Simulation summary

r2SCAN meta-GGA run on Li7Nb7O8S6 (P3) finished: calculated band gap = 1.22 eV
HSE06 hybrid DFT run on 2H-LiNbSe2 (P63/mmc) finished: calculated minimum vertical gap between the valence and conduction bands = 1.72 eV
HSE06 hybrid DFT run on K2Li2TiS4 (I-42m) finished: calculated minimum vertical gap between the valence and conduction bands = 3.97 eV
r2SCAN meta-GGA run on Zr5CuGe3 (P63/mcm) finished: mass density = 7.29 g/cm^3, decomposition energy ΔE_d (compound minus competing phases) = 49 meV/atom, cohesive energy E_c = 5.62 eV atom⁻¹, DOS at E_F = 0.67 per eV per atom
r²SCAN+rVV10 run on InSeI (P3m1) finished: net magnetic moment μ = 0.00 μB per atom
r2SCAN meta-GGA run on K2NaFeO2 (Ama2) finished: mass density = 2.60 g/cm^3, decomposition energy ΔE_d (compound minus competing phases) = 61 meV/atom, cohesive energy E_c = 3.43 eV atom⁻¹
r²SCAN+U run on Cu4ScCl7 (F-43m), no spin finished: formation enthalpy = -1.16 eV atom⁻¹
r2SCAN meta-GGA run on Nb4VSi3 (I4/mcm) finished: formation enthalpy = -0.71 eV atom⁻¹
r2SCAN meta-GGA run on Ba2BiF (Cmce) finished: average volume per atom = 37.4 Å3/atom
r²SCAN+rVV10 run on Na3AgAu2Bi2 (C2/m) finished: shear modulus G = 16 GPa, Young's modulus E = 42 GPa
r2SCAN meta-GGA run on Rb3NiO4 (I-42m) finished: net magnetic moment μ = 0.00 μB per atom
DFT (PBE) run on Ta8V2W2O7 (Cmmm) finished: net magnetic moment μ = 0.00 μB per atom
r2SCAN meta-GGA run on PtSiS (P213) finished: mass density = 8.65 g/cm^3, decomposition energy ΔE_d (compound minus competing phases) = 36 meV/atom, cohesive energy E_c = 5.23 eV atom⁻¹
r2SCAN meta-GGA run on Li3(CO3)F (P63mc) finished: average volume per atom = 9.5 Å3/atom
r²SCAN+U run on K2NaMnF6 (I4/mmm) finished: mass density = 3.15 g/cm^3, decomposition energy ΔE_d (compound minus competing phases) = -30 meV/atom
HSEsol run on Lu2O2IBr (P4mm) finished: calculated minimum vertical gap between the valence and conduction bands = 4.42 eV, mass density = 7.63 g/cm^3
DFT (PBE) run on KCo2S2 (I4/mmm) finished: net magnetic moment μ = 0.37 μB per atom
r2SCAN meta-GGA run on Pr5Pt3Au (P63/mcm) finished: formation enthalpy = -0.89 eV atom⁻¹
r²SCAN+rVV10 run on Ca2Pb3O8 (R-3m) finished: calculated band gap = 1.44 eV
r2SCAN meta-GGA run on YCuGeH (P-6m2) finished: net magnetic moment μ = 0.00 μB per atom
r2SCAN meta-GGA run on NdGdO3 (Cmc21) finished: formation enthalpy = -3.64 eV atom⁻¹
r²SCANh run on LiLaOSe (P4/nmm) finished: average volume per atom = 19.0 Å3/atom
r²SCAN+rVV10 run on NaNi2P2 (P4/mmm) finished: mass density = 4.97 g/cm^3, decomposition energy ΔE_d (compound minus competing phases) = 102 meV/atom, cohesive energy E_c = 4.09 eV atom⁻¹, DOS at E_F = 0.36 per eV per atom
DFT (PBE) run on Sr2Mg(BO3)2 (C2/m) finished: mass density = 4.10 g/cm^3, decomposition energy ΔE_d (compound minus competing phases) = -9 meV/atom, cohesive energy E_c = 6.07 eV atom⁻¹
r²SCAN+rVV10 run on K2NaGaP2 (Ibam) finished: mass density = 2.59 g/cm^3, decomposition energy ΔE_d (compound minus competing phases) = -50 meV/atom, cohesive energy E_c = 2.79 eV atom⁻¹; vs observed: density = 2.521 g/cm³ (orthorhombic, X-ray density)
r2SCAN meta-GGA run on La2MgHfO6 (P21/c) finished: formation enthalpy = -3.63 eV atom⁻¹
GW (G0W0@r²SCAN) run on LaYOSe2 (P21/m), start: r²SCAN finished: calculated band gap = 3.45 eV
HSE06 hybrid DFT run on CsBiO2 (C2/c) finished: calculated minimum vertical gap between the valence and conduction bands = 3.44 eV, mass density = 6.13 g/cm^3
a test of r²SCAN+U's magnetic order (no splitting calculated) run on FeTaO4 (P-421m) finished: HSE06 mean altermagnetic band splitting = 0.000 eV
r²SCAN+U run on orthorhombic VPO4 (Cmcm) finished: ΔV/V_0 on Li insertion = 9.5 %, V_avg for Li intercalation = 2.41 V, mean binding energy of lithium atoms occupying interstitial voids = 2.41 eV atom⁻¹, incorporated Li content x (atoms/f.u.) = 1, E_hull of the Li-filled phase (that phase excluded from the hull) = -9 meV/atom
r²SCAN+rVV10 run on NiMn2SbO6 (P1) finished: mass density = 5.97 g/cm^3, decomposition energy ΔE_d (compound minus competing phases) = 61 meV/atom, cohesive energy E_c = 4.91 eV atom⁻¹
r2SCAN meta-GGA run on K2AgF4 (I4/mmm) finished: formation enthalpy = -2.11 eV atom⁻¹